First-principles data

HfZrO4 (Pc), Sc on Hf's site next to Ta on Hf's site, polar orthorhombic phase, Hf and Zr in alternate (001) planes, charge -1, spin 1/2, about C1 symmetry, nucleus: Ta with 7 O at 2.04 to 2.28 Å, part of the defect and with the most spin by HSE (remark: transition-metal guests' couplings missed their lab check; the orbital term is left out, and may be large; the isotropic part lacks core polarization; in a test radical the isotropic part was over 25% off the all-electron value) => axial component b of the ¹⁸¹Ta hyperfine tensor (A∥ = A_iso + 2b) -75.7 MHz
monoclinic ZrO2 (P21/c), Al on Zr's site next to Ta on Zr's site, charge +1, spin 1/2, about C1 symmetry, nucleus: Ta with 7 O at 1.95 to 2.26 Å, part of the defect, 4.04 Å from the atom with the most spin by DD-PBE0 on HSE06 geometries (remark: transition-metal guests' couplings missed their lab check; a lower, rearranged state exists; the isotropic part lacks core polarization) => axial component b of the ¹⁸¹Ta hyperfine tensor (A∥ = A_iso + 2b) 0.27 MHz
monoclinic HfO2 (P21/c), C on O's site next to Ta on Hf's site, charge -2, spin 1/2, on the O site with 4 Hf at a mean 2.20 Å, about C1 symmetry, nucleus: Ta with 1 C at 2.03 Å and 6 O at 2.08 to 2.28 Å, part of the defect and with the most spin by PBEsol on HSE06 geometries (remark: transition-metal guests' couplings missed their lab check; the orbital term is left out, and may be large; the isotropic part lacks core polarization) => axial component b of the ¹⁸¹Ta hyperfine tensor (A∥ = A_iso + 2b) -44.3 MHz